Crystal & Space group & Theory & Remark & Largest atomic moment [μB] & Magnetisation [T] & Size of the spin polarisation at Fermi level [%] & Lead of parallel spins over the best other order [meV per magnetic atom] \\
\hline
V$_3$WC$_4$ & Pm$\bar{3}$m & r2SCAN meta-GGA & the magnetic order is undecided & 0.39 & 0.00 & 0.00 & -5 \\